DFT results

## B4PAsSb2 (R3m), neutral Sb monovacancy (site 2 of 2), 32-atom cell
r²SCAN results
average outward movement of the atoms coordinating the defect site: 0.213 Å
largest displacement of a host atom: 0.234 Å

## intermetallic TaNi14Zn (P4/mmm), neutral Ni monovacancy (site 4 of 5), 32-atom cell
PBEsol results
average outward movement of the atoms coordinating the defect site: -0.032 Å
largest displacement of a host atom: 0.128 Å

## Al3In3P5As (P1), neutral P monovacancy (site 4 of 5), 24-atom cell
r²SCAN results
average outward movement of the atoms coordinating the defect site: -0.099 Å
largest displacement of a host atom: 0.548 Å

## Ca3Sr3As4P2 (P-62m), neutral P monovacancy, 36-atom cell
HSE06 results
average outward movement of the atoms coordinating the defect site: 0.247 Å
largest displacement of a host atom: 0.247 Å

## SnGeSeTe (R3m), neutral Te-on-Se antisite, 28-atom cell
r²SCAN results
average outward movement of the atoms coordinating the defect site: 0.074 Å
largest displacement of a host atom: 0.129 Å

## ordered Ge0.5Si3.5C (R3m), neutral C monovacancy (next to 3 Ge and 1 Si), 30-atom cell
r²SCAN results
average outward movement of the atoms coordinating the defect site: -0.184 Å
largest displacement of a host atom: 0.971 Å

## Hf2GeAs3 (P-4m2), neutral Hf monovacancy, 24-atom cell
r²SCAN results
average outward movement of the atoms coordinating the defect site: -0.009 Å
largest displacement of a host atom: 0.172 Å

## Sn2TaS2Se4 (P3m1), neutral Se on the S site (next to 3 Sn), 36-atom cell
r²SCAN+D3(BJ) results
average outward movement of the atoms coordinating the defect site: 0.023 Å
largest displacement of a host atom: 0.036 Å

## pyrochlore calcium pyroantimonate, neutral O monovacancy (next to 2 Sb), 44-atom cell
r²SCAN results
average outward movement of the atoms coordinating the defect site: -0.143 Å
largest displacement of a host atom: 0.174 Å

## sodium calcium yttrium fluoride (NaCaYF6) (P3), neutral F monovacancy (next to 1 Ca, 8 F, 1 Na and 2 Y), 27-atom cell
HSE06 results
average outward movement of the atoms coordinating the defect site: -0.008 Å
largest displacement of a host atom: 0.054 Å

## intermetallic Nb14WZn (P4/mmm), neutral Nb monovacancy (site 1 of 5), 32-atom cell
r²SCAN results
average outward movement of the atoms coordinating the defect site: -0.077 Å
largest displacement of a host atom: 0.077 Å

## Cr3Ni5 (Cmmm), neutral Cr vacancy (next to 4 Cr and 8 Ni), 32-atom cell
r²SCAN results
remark: doubtful
average outward movement of the atoms coordinating the defect site: -0.026 Å
largest displacement of a host atom: 0.120 Å

## dinickel boride (Fm-3m), neutral B monovacancy, 24-atom cell
r²SCAN results
average outward movement of the atoms coordinating the defect site: 0.019 Å
largest displacement of a host atom: 0.066 Å

## Hf6NbSn2 (P31m), neutral Hf vacancy (11-fold site), 27-atom cell
r²SCAN results
average outward movement of the atoms coordinating the defect site: -0.019 Å
largest displacement of a host atom: 0.073 Å

## L10 CdPd, neutral Cd monovacancy, 32-atom cell
r²SCAN results
average outward movement of the atoms coordinating the defect site: -0.037 Å
largest displacement of a host atom: 0.121 Å

## hafnium cobalt boride (Hf2Co6B) (P4/mmm), neutral Co on the Hf site, 36-atom cell
r²SCAN results
remark: doubtful
average outward movement of the atoms coordinating the defect site: -0.087 Å
largest displacement of a host atom: 0.113 Å

## intermetallic La5Ag2In (I4/mcm), neutral La monovacancy (14-fold site), 32-atom cell
r²SCAN results
average outward movement of the atoms coordinating the defect site: -0.052 Å
largest displacement of a host atom: 0.200 Å

## ordered Mg0.5Cd0.5O (I-42d), neutral Mg monovacancy, 32-atom cell
HSE06 results
average outward movement of the atoms coordinating the defect site: 0.397 Å
largest displacement of a host atom: 0.404 Å

## barium palladium copper phosphide (Ba2PdCuP2) (P-6m2), neutral Ba monovacancy, 24-atom cell
r²SCAN results
average outward movement of the atoms coordinating the defect site: -0.007 Å
largest displacement of a host atom: 0.072 Å

## Hf2TiRh2NiAl3 (Amm2), neutral Al vacancy (4-fold site), 27-atom cell
r²SCAN results
average outward movement of the atoms coordinating the defect site: -0.061 Å
largest displacement of a host atom: 0.130 Å

## Ru2Pt2NiAl5 (P4/mmm), neutral Ru vacancy, 40-atom cell
r²SCAN results
average outward movement of the atoms coordinating the defect site: 0.005 Å
largest displacement of a host atom: 0.056 Å

## intermetallic Nb2In (I4/mmm), neutral In monovacancy, 27-atom cell
r²SCAN results
average outward movement of the atoms coordinating the defect site: -0.035 Å
largest displacement of a host atom: 0.285 Å

## ScZrZn2 (P4/mmm), neutral Sc vacancy, 32-atom cell
r²SCAN results
average outward movement of the atoms coordinating the defect site: -0.074 Å
largest displacement of a host atom: 0.081 Å

## ordered CoTeCl0.5Br0.5 (Pmm2), neutral Te on the Co site (next to 2 Br and 4 Te), 24-atom cell
r²SCAN+rVV10 results
average outward movement of the atoms coordinating the defect site: 0.292 Å
largest displacement of a host atom: 0.573 Å